HCN on the γ-TiAl(110) surface terminated by Al; rev-vdW-DF2; shortest C–Al bond length between adsorbate and surface: 2.00 Å; shortest C–Ti bond length between adsorbate and surface: 2.36 Å; shortest N–Al bond length between adsorbate and surface: 1.99 Å; shortest N–Ti bond length between adsorbate and surface: 2.00 Å; intra-adsorbate C–H bond length: 1.10 Å; intra-adsorbate C–N bond length: 1.41 Å
reaction of HF with Ti(OH)3(NH2) in water to give NH3 and TiF(OH)3, non-ionized species at 1 mol·L⁻¹ in pure water, solvent not modeled explicitly; DLPNO-CCSD(T)/CBS//B3LYP-D4 plus ωB97M-V/SMD solvation (remark: checked against only a few measurements; the continuum hydrates HF too weakly); change in Gibbs energy on reaction at 25 °C: -25.2 kJ/mol
P/RuSi(110) with mixed Ru/Si termination (CsCl-type), surface cell area 0.97 nm²; rev-vdW-DF2 (remark: not checked against measurements); average formation energy per adsorbate at a coverage of 16.5 nm⁻², relative to gas-phase PH3 and H2: -0.45 eV
a Ga vacancy near the interface of amorphous HfO2 on amorphous InGa3Zn2O8, 3.0 Å into the amorphous InGa3Zn2O8 from interface 1; r2SCAN (remark: one site in one model; the glass itself may hold the carrier; includes a wider rearrangement of the stack; the same calculation in HSE06 missed its lab check); 0/-3 trap level above the valence band edge of amorphous InGa3Zn2O8: 1.28 eV
Ru(0001) (clean surface), reaction [S]* + HfCp(NMe2)3 → NMe2* + [S]Hf(C5H5)(NMe2)2* (HfCp(NMe2)3 = (cyclopentadienyl)tris(dimethylamido)hafnium) at a full inhibitor layer of benzenethiol (bound by PhSH → C6H5* + S* + ½ H2; 1.9 per nm²), 1.57 nm² supercell, gas pressure 10 Pa; transition-state theory on optB88-vdW//r2SCAN+rVV10 (remark: not checked against measurements; from a constrained structure, not a true saddle; the product can fall back, so it assumes a further step that takes 1 s; with estimated vibrations); log10 of the net turnover frequency in s⁻¹ at 150 °C, neglecting competing reactions: -13.9; log10 of the net turnover frequency in s⁻¹ at 250 °C, neglecting competing reactions: -14.6; log10 of the net turnover frequency in s⁻¹ at 350 °C, neglecting competing reactions: -15.5
nickel monosilicide (No. 62), S_{Si} center; r2SCAN + defect scattering theory (remark: not checked against measurements); Tr(Δρ0)/(3c) (c → 0): 15.7 μΩ cm per at.%; dilute-limit defect resistivity per at.% for current along a: 14.0 μΩ cm per at.%; specific residual resistivity along the b axis (dilute limit): 15.0 μΩ cm per at.%; c-axis residual resistivity per atomic percent in the dilute limit: 18.0 μΩ cm per at.%
interstitial W inside the layer in free-standing monolayer 2H-WTe2; rev-vdW-DF2 (remark: such values missed their lab check); charge-state transition level (1+/0) referenced to the VBM: 0.09 eV; charge-state transition level (1+/0) under the CBM: 1.00 eV; (+1/0) transition level referenced to vacuum: -4.80 eV; charge-state transition level (0/1-) referenced to the VBM: 1.18 eV; charge-state transition level (0/1-) under the CBM: -0.09 eV; (0/-1) transition level referenced to vacuum: -3.71 eV
polar orthorhombic (Pca21) ZrO2 with Y on 6.25% of the cation sites and compensating vacancies on 1.56% of the O sites, (111) film, -2% biaxial strain, Zr30Y2O63 SQS cell, single domain, axis 1 = long axis, axis 3 ∥ P (fluorite reference); r2SCAN (remark: not checked against measurements); d33,f (clamped film, out-of-plane): -4.00 pm/V
unsupported 2-cation-layer (100) slab cleaved from ferroelectric o-HfO2 (Pca21), c as the polar axis, uptake of 2 H2O per surface in a 25 Å² cell; LDA on r2SCAN+rVV10 geometries (remark: not checked against measurements); E_form from bulk monoclinic P21/c and free molecular H2O at 0 K: -336.0 meV per cation; bulk energy of the parent phase with respect to monoclinic P21/c bulk: 48.6 meV per cation
methylated amorphous SiO2 (a model of SiOCH), with 2.8 Si-CH3 and 1.4 OH per nm², reaction Co(CO)3(NO) → Co(CO)2(NO)* + CO, 1.45 nm² cell, gas at 10 Pa; transition-state theory on rev-vdW-DF2//r2SCAN+rVV10 (remark: this method missed its lab check on sticking probabilities; one patch of a glass that a learned potential made; the slab may have a lower form); Arrhenius activation energy of the reaction from the adsorbed state at 250 °C: 1.42 eV; log10 of the surface reaction rate constant relative to the adsorbed state, k in s⁻¹, T = 250 °C: -0.2; log10 kr (reverse reaction, kr in s⁻¹) at 250 °C: 9.3; log10 of the reaction probability at 250 °C: -14.2
Rh(C2H4)2Cp adsorbed on Al/Rh-terminated RhAl(110); rev-vdW-DF2 (remark: this method missed its lab check on binding energies); ΔG_ads (harmonic approximation, 200 °C, 10 Pa): 0.55 eV; ΔG_ads (harmonic approximation, 300 °C, 10 Pa): 0.81 eV; ΔG_ads (harmonic approximation, 400 °C, 10 Pa): 1.07 eV
gas-phase dissociative electron attachment e⁻ + InCl2(Me-amd) → InCl(Me-amd)⁻ + Cl, Me-amd: N,N'-dimethylacetamidinato; ωB97M-V//ωB97X-D3(BJ) (remark: not checked against measurements); thermodynamic threshold energy at 0 K: 1.83 eV
amorphous Ta2O5 with 4.7 OH per nm², reaction O-H* + Hf(NMe2)4 → O-Hf(NMe2)3* + HNMe2 (Hf(NMe2)4 = tetrakis(dimethylamido)hafnium) at a full inhibitor layer of butylphosphonic acid (bound by BuPO3H2 + OH* → PC4H10O3* + H2O; 4.7 per nm²), less one molecule per cell,, 1.27 nm² cell, gas at 10 Pa; transition-state theory on optB88-vdW//r2SCAN+rVV10 (remark: not checked against measurements; a lower path may exist; from a constrained structure, not a true saddle; one patch of a glass that a learned potential made; the reference layer relaxed to a lower form; the slab has a lower form; with estimated vibrations); log10 of the surface reaction rate constant relative to the adsorbed state, k in s⁻¹, T = 250 °C: -39.4
Si46N32C26H28 model of a-SiCN:H at 21 at% H, one He atom, lowest-energy solute site in one amorphous cell, centred 2.19 Å from the nearest atom of the solute-free host, minimum solute–host separation r(He–H) = 2.20 Å; PBE0-D3(BJ) on r2SCAN+rVV10 geometries (remark: not checked against measurements; the glass is a bond-switching model); energy of solution from the gas phase (negative if energetically favourable): -0.02 eV
solution equilibrium [Ga(H2O)6]^3+ + C2H8N2 <=> [Ga(C2H8N2)(H2O)4]^3+ + 2 H2O with water as the solvent, ligand, in any protonation state: ethylenediamine; PBE0-D3(BJ)/SMD//B3LYP-D4 with no outer waters (remark: the same calculation in ωB97M-V/SMD missed its lab check; the method's mean absolute error on like measurements is 8.8 log units); log K for binding at 25 °C: 19.4
Rh(CH2CHCH2)(CH2CHCH) on the (111) surface of rhodium; rev-vdW-DF2 (remark: this method missed its lab check); ΔEf (vs. Rh(s), CH4(g), H2(g)): 4.97 eV